Calculated properties

In the lab, Pt (Fm-3m) shows a Young's modulus of 168 GPa (fcc) and a C11 of 346.7 GPa (single crystal, 300 K). DFT-PBEsol gives face-centered cubic Pt (remark: doubtful) an aggregate Young's modulus Y (VRH) of 188.9 GPa and an elastic stiffness coefficient c11 of 360.0 GPa.
DFT-PBEsol predicts that Ca2H3NO6 [P-62m, hexagonal] (remark: doubtful: the cell is unstable against strain in DFT) has an aggregate Young's modulus Y (VRH) of 73.15 GPa and a polycrystalline Poisson's ratio ν (Hill average) of 0.322.